| compound | space group | case | functional | remark | result | lab value |
|---|---|---|---|---|---|---|
| Na3SbS4 | I-43m | +6.75% shear strain between [001] and [110] | DFT (PBEsol) | - | strain-induced change in total energy 1.151 meV per atom; shear stress 0.301 GPa | - |
| Sn4O7Te | Pmm2, #25 | - | DFT (PBE) | doubtful: it includes the strain energy of another functional's geometry | formation enthalpy -1.3 eV per atom | - |
| InAlN2 | P3m1, #156 | - | RPBE | doubtful | average high-frequency dielectric constant 7.052; polarization-averaged long-wavelength refractive index 2.656 | - |
| SiGe | Cm, #8 | - | GW (G0W0 from PBE) | - | theoretical band gap 0.9 eV | Si0.5Ge0.5 (alloy, amorphous): optical gap 1.43 eV (film, hydrogenated a-Si,Ge:H, about 50 at.% Ge, magnetron sputtered, Tauc plot) |
| SnSi3O8 | Immm, #71 | - | DFT (PBE) | - | reciprocal of the direction-averaged inverse hole effective mass 1.411 m_e | - |
| LiCuO | I4/mmm, #139 | - | GLLB-SC | - | reciprocal of the direction-averaged inverse hole effective mass 2.996 m_e | - |
| TaNbAl6 | C2/m | - | DFT (PBEsol) | - | density of states N(E) averaged over approximately EF ± 0.2 eV 0.136 states/eV per atom | - |
| Hf2NbTi2C5 | R3m | +1.5% biaxial strain in the (0001) plane, other dimensions held | MACE-MPA-0 (machine-learned potential) | - | strain-induced change in total energy 9.776 meV per atom; mean in-plane stress σ∥ (positive = tensile) 8.882 GPa | - |
| MgHgF4 | Cmmm, #65 | - | DFT-LDA | doubtful; without LO-TO splitting | ω_max(Γ) 494 cm-1 | - |
| CrTaO4 | Cmmm | -3% biaxial strain in the (001) plane | PBEsol+U | - | magnetic moment 0.5 μB/atom | - |
| Ga2AlAs3 | P3m1 | - | DFT-LDA | - | bulk modulus B0 75 GPa | - |
| VRuO4 | Cmmm, #65 | (001)-plane biaxial strain: +1% | DFT (PBE) | - | lattice parameter a 6.645 Å; lattice parameter b 6.741 Å; c 2.771 Å; density ρ 5.781 g/cc; average nearest-neighbor distance 1.931 Å; shortest V nearest-neighbour distance 1.912 Å | - |